DFT results

With r²SCAN, we obtain for the Mo vacancy on Mo/Si-terminated C11b MoSi2(110) (ideal cut) (remark: not checked against measurements; a lower path may exist; uses lower magnetic states in which it wasn't relaxed; this ideal face wouldn't be stable in equilibrium) an effective attempt frequency ν* (Vineyard) for migration across [-110] of 23 THz and a TS imaginary frequency, magnitude, across [-110] of 2.9 THz.